[r2SCAN on r2SCAN+rVV10 geometries] densified amorphous SiO2, reaction Si-O + NH3 → Si-NH2 + H-O of one molecule with one Si-O bond, at one 1.63 Å bond picked for a low product, with the attacked Si bonded to 4 O, and the leaving O to 2 Si at an angle of 138° to the bond (remark: barely checked against measurements; the glass is a bond-switching model; other bonds change too; probably about 0.2 eV too low, to judge by coupled cluster on molecules; includes the molecule's move from another atom, where it may react more easily): ΔE‡ relative to the molecule's lowest minimum beside the bond = 0.81 eV